Simulation summary

Sr5Bi3 [P63/mcm], +2.25% uniaxial strain along [1-100]
functional: PBEsol
density of states within about 0.4 eV of the Fermi energy: 0.339 states/eV per atom
E_strain: 3.610 meV per atom
uniaxial stress σ (positive in tension): 1.379 GPa

Hf2WMoSi8 [No. 35]
functional: PET-OMAD-S (machine-learned potential)
remark: without LO-TO splitting
ω_max(Γ): 367 cm^-1

BaSb2 [No. 11], uniaxially strained by +1.5% along [010]
functional: PBE
maximum distance from Ba to its first-shell neighbors: 4.546 angstrom
mean strain normal to the load axis: -0.454 %

Mo3VS8 [No. 25], +0.5% (010) biaxial strain
functional: r2SCAN
density of states within about 0.4 eV of the Fermi energy: 0.228 states/eV per atom

BaHfTi2O7 [No. 74]
functional: HSE06
calculated Eg (direct): 4.086 eV

LuAlZrO5 [Amm2], at 6 GPa
functional: r2SCAN
lattice parameter a: 10.38 angstrom
b: 3.817 angstrom
cell length c: 10.26 angstrom
crystallographic density Dx: 6.103 g cm⁻³
average nearest-neighbor distance ⟨dNN⟩: 1.963 angstrom

Sr2LaTaO6 [No. 25], at 2 GPa
functional: r2SCAN
remark: doubtful
orientationally averaged effective hole mass (harmonic average): 2.889 m_0

Mn2ReCSn [P4/mmm], -0.5% biaxial strain in the (001) plane
functional: PBEsol
density of states within about 0.2 eV of the Fermi energy: 0.553 states/eV per atom
spin polarisation near the Fermi level: -26.49 %
largest local spin magnetic moment μ_spin: 1.328 μB
E_strain: 1.226 meV per atom
⟨σ∥⟩ (tension positive): -3.020 GPa